DFT results

With hybrid DFT (HSE06), we obtain for Rb4OBr2 in I4/mmm, #139 a calculated E_gap of 1.71 eV.